Q: What does optB86b-vdW give for a parallel bilayer of HfSe2 on GaSe in AbbA AbC stacking (sites labeled bottom to top, uppercase for anions and lowercase for cations, strained to the same lattice parameter) (remark: not checked against measurements; sensitive to the choice of valence shells)?
A: The stacking energy ΔE referenced to AbbA BcA is 75.22 meV per unit cell and the vertical separation between the closest atomic planes of neighboring layers is 3.730 angstrom.